First-principles data

DFT-r2SCAN predicts that Pd₂SnS₃ (space group #164) has a magnetisation of 0.059 T and a spin polarisation at Fermi level of -13 %.
r2SCAN+U gives Li₂CePuF₈ (space group #82) a magnetisation of 0.44 T.
r2SCAN+U predicts that Cu₁₁Mn₁₃O₃₂ (space group #12) has a magnetisation of 0.77 T.
DFT-r2SCAN gives Ti9In3C2 (space group P-3m1) a magnetisation of 0.33 T and a spin polarisation at Fermi level of -8 %.